Computed values

gas-phase dissociation SiHMeCl → SiHMe + Cl | r2SCAN-D4//ωB97X-D3(BJ) (remark: not checked against measurements) | bond cleavage energy at 0 K 4.09 eV
removal of one chlorine atom from an isolated BCl(OH)2 molecule to leave B(OH)2 | B2GP-PLYP-D3(BJ)//ωB97X-D3(BJ) (remark: not checked against measurements) | bond cleavage energy at 0 K 5.13 eV
gas-phase dissociation MoCpCl(CO)3 → MoCp(CO)3 + Cl | PBE0-D3(BJ)//ωB97X-D3(BJ) (remark: not checked against measurements) | bond cleavage energy at 0 K 3.08 eV
gas-phase dissociation Si(NMe2)(OMe) → Si(OMe) + NMe2 | CCSD(T)//ωB97X-D3(BJ) (remark: not checked against measurements) | bond cleavage energy at 0 K 4.01 eV
removal of one fluorine atom from an isolated WO2F2 molecule to leave WO2F | r2SCAN-D4//ωB97X-D3(BJ) (remark: not checked against measurements) | bond cleavage energy at 0 K 6.19 eV
gas-phase dissociation Cu(NEt2) → Cu + NEt2 | B2GP-PLYP-D3(BJ)//ωB97X-D3(BJ) (remark: not checked against measurements) | bond cleavage energy at 0 K 2.03 eV
removal of one fluorine atom from an isolated SnF(NH2)2 molecule to leave Sn(NH2)2 | r2SCAN-D4//ωB97X-D3(BJ) (remark: not checked against measurements) | bond cleavage energy at 0 K 3.36 eV
removal of one chlorine atom from an isolated SeOCl2 molecule to leave SeOCl | ωB97M-V//ωB97X-D3(BJ) (remark: not checked against measurements) | bond cleavage energy at 0 K 2.15 eV
the gas-phase dissociation Ru(EtCp)(CO) → Ru(CO) + EtCp | ωB97M-V//ωB97X-D3(BJ) (remark: not checked against measurements) | bond cleavage energy at 0 K 3.59 eV
the gas-phase dissociation SiCl3(NHtBu) → SiCl2(NHtBu) + Cl | r2SCAN-D4//ωB97X-D3(BJ) (remark: not checked against measurements) | bond cleavage energy at 0 K 4.62 eV
the gas-phase dissociation ZrCl3(OSiMe3) → ZrCl3 + OSiMe3 | B2GP-PLYP-D3(BJ)//ωB97X-D3(BJ) (remark: not checked against measurements) | bond cleavage energy at 0 K 5.97 eV
the gas-phase dissociation NbF3 → NbF2 + F | B2GP-PLYP-D3(BJ)//ωB97X-D3(BJ) (remark: not checked against measurements; a ground state's spin is unsure) | bond cleavage energy at 0 K 5.68 eV